Within r²SCAN+rVV10, Cs$_3$Sc$_2$I$_9$ (space group P6$_3$/mmc, no. 194) is found to have a density of 4.52 g/cm³, an energy above competing phases of -20 meV/atom and a cohesive energy of 3.32 eV/atom.